Compound & Symmetry & Functional & Result \\
\hline
BaSrMgIn & F4̄3m & BEEF-vdW & D(E) averaged from about 0.2 eV below to about 0.2 eV above EF 0.888 states/eV per atom; mean Fermi velocity ⟨vF⟩ 3.731 10⁵ m/s \\
BaZn2P2 & I4/mmm & HSE & calculated smallest valence-to-conduction band gap at the same k-point 1.032 eV \\
K2HgTe & Fm-3m & GGA-PBEsol & mh* (harmonic average over directions) 0.473 m₀; G_Hill 10.98 GPa; isotropic Young's modulus in the Voigt–Reuss–Hill (VRH) scheme 27.18 GPa; single-crystal elastic constant C11 27.94 GPa; single-crystal elastic constant C12 11.93 GPa \\
Al₆AsPS₄ & C2/m & r²SCAN & lowest zone-centre optic mode frequency (negative when imaginary) 57.34 cm-1 \\